Simulation summary

Compound  Case  Functional  Cu–N bond distance (reacting bond, first reactant) [Å]  Cu-N Mayer BO (reacting bond, reactant 1)  Hirshfeld charge of Cu in the first reactant [e]  Length of the reacting H–Cl bond in the second reactant [Å]  Mayer bond order of the reacting H-Cl bond in the second reactant
the gas-phase protolysis Cu(iPr-amd) + HCl → CuCl + HiPr-amd  HiPr-amd: N,N'-diisopropylacetamidine, iPr-amd: N,N'-diisopropylacetamidinate  ωB97X-D3(BJ)  2.02  0.97  0.36  1.28  0.99